Computed values

| Formula | Space group | Case | Functional | Remark | Result |
|---|---|---|---|---|---|
| NbSn2 | I4/mmm | (001) slab, t_film = 9.3 Å | DFT-PBEsol | - | γ_surf 1.16 J m-2 |
| SrCaAg | C2/m | (110) surface, 8.1 Å film | DFT-PBEsol | - | DOS within ~0.2 eV of EF 0.766 states/eV per atom |
| Ca2TiVO6 | C2/m | - | DFT (r2SCAN) | - | DOS within ~0.4 eV of EF 0.176 states/eV per atom; spin polarization near the Fermi level 96.06 %; maximum site-projected spin moment 0.803 μ_B |
| CoGaSn | F-43m | substitutional zinc on the gallium site, substituted fraction x = 1/8 | PET-MAD-S 1.6 (machine-learned potential) | - | ΔE_sub 0.39 eV |
| CdHg4SSe4 | Imm2 | - | SevenNet-l3i5 (machine-learned potential) | - | shear modulus (VRH average) 12.99 GPa; Hill-averaged Young's modulus 35.56 GPa; νH 0.369; polycrystalline longitudinal sound velocity 2.986 km/s; vt (polycrystal) 1.361 km/s; θD from the mean sound velocity 147.2 K |
| Y2SiSe | I41/amd | - | DFT-PBEsol | - | heat of formation -1.39 eV atom⁻¹ |
| PtBiS | P213 | - | PET-MAD-S 1.6 (machine-learned potential) | - | bulk modulus 95 GPa |
| La2NiPtO6 | P21/c | (010) surface, 5.7 Å film | hybrid DFT (HSE06) | - | calculated band gap 1.35 eV |
| La8AgCu2 | C2/m | (110) surface, 14.8 Å film | HISS | doubtful: it includes the strain energy of another functional's geometry | γ_surf 0.91 J m-2 |
| BaV3O8 | P21/m | - | DFT-PBEsol | - | maximum site-projected spin moment 0.567 μ_B |
| MgHfPt14 | P4/mmm | neutral boron interstitial defect, 32-site supercell | HSEsol | - | DOS within ~0.4 eV of EF 0.692 states/eV per atom |
| CsPH | P1 | - | SG4 | - | calculated maximum gap around the Fermi energy 2.130 eV; calculated electronic gap between occupied and empty levels 2.130 eV |
| TlSe-type In0.5Ga0.5Te | - | (100) slab, t_film = 16.5 Å | DFT (LDA) | - | CBM depth below vacuum 5.02 eV |
| BaRh2Ge2 | I4/mmm | substitutional arsenic on the germanium site, doped with 10% arsenic | rev-vdW-DF2 | - | DOS within ~0.4 eV of EF 0.403 states/eV per atom |
| Sc2BiO2 | I4/mmm | (101) slab, t_film = 10.5 Å | WC | - | γ_surf 1.07 J m-2 |
| ZrMoO4 | I41/amd | - | DFT-PBEsol | without LO-TO splitting | top zone-centre optical mode 665 cm-1 |